## gas-phase fragmentation of the SbF2Br⁻ anion to SbF2⁻ and atomic bromine
ωB97M-V//ωB97X-D3(BJ) results
remark: not checked against measurements
dissociation energy at 0 K: 3.09 eV

## gas-phase fragmentation of the AsOCl2⁻ anion to AsOCl⁻ and atomic chlorine
ωB97M-V//ωB97X-D3(BJ) results
remark: not checked against measurements
dissociation energy at 0 K: 3.79 eV

## gas-phase reaction Rh(SiH3)(CO)3⁻ → Rh(CO)3 + SiH3⁻
ωB97M-V//ωB97X-D3(BJ) results
remark: not checked against measurements
dissociation energy at 0 K: 2.94 eV

## gas-phase dissociation AlH2(tBu)⁻ → AlH2 + tBu⁻
ωB97M-V//ωB97X-D3(BJ) results
remark: not checked against measurements
dissociation energy at 0 K: 3.37 eV